Calculated properties

CaMgSbI, nanosheet, bilayer, parallel stacking, I over Ca
functional: HSE06+D3
calculated smallest direct gap: 2.731 eV
binding energy of the two layers: 0.124 J/m²

GeP, nanosheet
functional: HSE06+D3
calculated smallest direct gap: 3.012 eV

BSe, sheet, two layers, turned 180°, Se over a hollow
functional: N12-SX
calculated smallest direct gap: 4.046 eV

Sb$_{2}$S$_{2}$Te, nanosheet, bilayer, parallel stacking, S over Sb
functional: HSE12s
calculated smallest direct gap: 1.475 eV

SnHgSe2, sheet, two layers, turned 180°, Se over Sn
functional: HSE06+D3(BJ)
calculated smallest direct gap: 0.320 eV

SiP, sheet, two layers, turned 180°, P over a hollow
functional: HSEsol
calculated smallest direct gap: 2.651 eV

Sc$_{2}$Se$_{3}$, nanosheet, bilayer, parallel stacking, Se over Se
functional: HSE06+D3
calculated smallest direct gap: 2.861 eV
binding energy of the two layers: 0.174 J/m²

HfSSe, nanosheet, 2L, θ = 180°, Se atop Hf
functional: DFT-LDA
calculated smallest direct gap: 1.389 eV